Simulation summary

Formula	Symmetry	System	Method	Remark	IP [eV]	experiment
La<sub>5</sub>P<sub>4</sub>As(010)	Immm	12.0 Å slab	r²SCAN	-	3.8	-
SnGeSSe	P2<sub>1</sub>/m	two-dimensional structure, 1 monolayer	HSE06@PBE	-	5.0	-
HgF2	Fm-3m	(110) surface, 15.7 Å film	vdW-DF	-	7.4	-
PtCs<sub>2</sub>F<sub>4</sub>Cl<sub>2</sub>(100)	I4/mmm	7.0 Å slab	r²SCAN	-	7.1	-
BiAlO3	-	(100) film, about 8 Å thick (on the ordered crystal's own axes), with Y for the outermost Bi	HSE	-	6.6	-
orthorhombic Cu<sub>2</sub>BaS<sub>2</sub>(001)	-	20.4 Å slab	HSE	-	3.4	-
RuGdO<sub>4</sub>(001)	P2<sub>1</sub>/c	7.2 Å slab	GGA-PBEsol	not the ground state; doubtful	4.7	-
orthorhombic SiAs<sub>2</sub>	-	two-dimensional structure, 1 monolayer	PBEsol+D3	-	5.3	-
BiPbFr(010)	Imm2	10.8 Å slab	HSE	-	3.5	-
Al<sub>2</sub>CaO<sub>4</sub>(010)	P2<sub>1</sub>/m	9.4 Å slab	DFT-LDA	-	5.7	-
Li<sub>2</sub>S(010)	Pnma	9.4 Å slab	HISS	-	6.0	-
AuYSrSe<sub>3</sub>(010)	P2<sub>1</sub>/m	4.1 Å slab	r2SCAN+D3(BJ)	-	5.2	-
WLiNa<sub>3</sub>O<sub>5</sub>(110)	P-1	8.7 Å slab	r²SCAN	-	5.2	-
Al<sub>2</sub>In<sub>3</sub>As<sub>4</sub>Sb(010)	Imm2	8.5 Å slab	GGA-PBEsol	-	4.8	-
Ag<sub>2</sub>K<sub>2</sub>GeSe<sub>4</sub>(001)	Fddd	10.7 Å slab	GGA-PBEsol	-	4.7	-
KNaGe2As2	P3m1	(11-20) surface, 7.6 Å film	GGA-PBEsol	-	3.2	-
SnHfO<sub>4</sub>(010)	P2/c	11.5 Å slab	GGA-PBEsol	-	7.2	-
Ni<sub>2</sub>SrF<sub>6</sub>(11-20)	P-31m	5.2 Å slab	r²SCAN	-	6.8	-
ZrBaN<sub>2</sub>(100)	P4/nmm	4.1 Å slab	GGA-PBEsol	-	2.8	-
PtSe<sub>2</sub>Br<sub>2</sub>	C2/m	two-dimensional structure, N = 3 layers	HSE06+D3	-	6.5	-
NaCl(001)	-	11.2 Å slab	PBEsol+D3(BJ)	-	6.8	NaCl (Fm-3m): ionisation energy 8.54 eV (photoelectric threshold)
Sb<sub>4</sub>STe<sub>5</sub>	C2/m	two-dimensional structure, N = 2 layers	DFT-LDA	-	5.0	-
CdCl2-type CdBr2	R-3m	sheet, 2 layers	HSE06@PBE	-	8.0	-
SnGeTe<sub>2</sub>(010)	Cm	8.6 Å slab	HISS	-	4.9	-
TlAsS<sub>2</sub>	P-1	two-dimensional structure, 1 monolayer	DFT-LDA	-	5.1	-
Zn<sub>3</sub>Se<sub>2</sub>Te(100)	I-4m2	4.1 Å slab	r²SCAN	-	5.6	-
Ho2CF2	-	(11-20) film, about 7 Å thick, with Er for the outermost Ho	GGA-PBEsol	-	3.0	-
Sn<sub>5</sub>SSe<sub>4</sub>(100)	I4/mmm	8.4 Å slab	GGA-PBEsol	-	4.6	-
EuCl2	Pnma	(010) surface, 6.6 Å film	HSE	-	5.8	-
InCaSrN(001)	Cmcm	4.9 Å slab	HSE	-	2.7	-
LaSbO4	I41/a	(001) surface, 11.6 Å film	GGA-PBEsol	-	7.1	-
Al<sub>2</sub>SSe<sub>2</sub>(110)	Imm2	10.8 Å slab	SCAN	-	6.6	-